DFT results

At the r2SCAN meta-GGA level, YLa5Ge4 (Cc) (remark: the magnetic order is undecided) shows a maximum atomic magnetic moment μ_max of 0.10 μ_B, a Js of 0.00 T and a magnitude of the spin polarization at the Fermi level of 4 %. At the r2SCAN+rVV10 level, CrAlPtSe4 (P21/m) shows a mass density of 6.10 g cm⁻³, an energy above the convex hull of competing phases of 166 meV per atom and an E_coh of 4.11 eV atom⁻¹. According to r2SCAN meta-GGA, LiNa5B6O12(123) surface (P1) has a surface energy of 0.63 J m-2. At the r2SCAN meta-GGA level, Ni3RhSi4 (Pm) shows an elastic shear modulus of 85 GPa and a Young's modulus E of 221 GPa.